Relaxed structures from a DFT study of the gas-phase oxidative addition Ir(CH2CHCH2)(CO)2 + CH3CH2I → Ir(CH2CHCH2)(C2H5)I(CO)2

They can include metastable forms and fragments. Learned potentials proposed many of the starting structures.

A free molecule (7 C, 10 H, 1 I, 1 Ir and 2 O atoms, singlet), relaxed in ωB97X-D3(BJ):
21
pbc="F F F"
Ir -0.835 0.396 -0.077
C 0.091 -1.099 1.151
H -0.718 -1.608 1.696
H 0.669 -0.57 1.926
C 0.956 -2.145 0.448
H 1.806 -1.707 -0.101
H 1.382 -2.858 1.174
H 0.377 -2.735 -0.281
C 0.81 0.635 -1.518
H 0.513 1.395 -2.247
H 1.261 -0.26 -1.955
C 1.247 1.025 -0.219
H 1.922 0.357 0.319
C 0.571 2.025 0.516
H 0.223 2.939 0.03
H 0.799 2.124 1.581
C -1.883 1.787 -1.016
O -2.518 2.58 -1.52
C -1.816 -1.087 -0.752
O -2.38 -1.997 -1.137
I -2.478 0.803 1.982

A free molecule (7 C, 10 H, 1 I, 1 Ir and 2 O atoms, singlet), relaxed in ωB97X-D3(BJ):
21
pbc="F F F"
Ir -0.369 0.036 -0.848
C 1.076 -1.018 0.318
H 1.676 -1.642 -0.364
H 0.541 -1.724 0.975
C 2.025 -0.148 1.139
H 1.497 0.493 1.863
H 2.731 -0.769 1.715
H 2.626 0.518 0.498
C -0.828 1.641 0.605
H -1.544 2.272 0.073
H -0.015 2.166 1.114
C -1.223 0.385 1.13
H -0.63 -0.045 1.942
C -2.1 -0.474 0.416
H -2.959 -0.068 -0.124
H -2.212 -1.495 0.793
C 1.046 0.969 -1.752
O 1.867 1.552 -2.276
C -0.501 -1.502 -1.988
O -0.612 -2.418 -2.649
I -2.093 1.268 -2.581
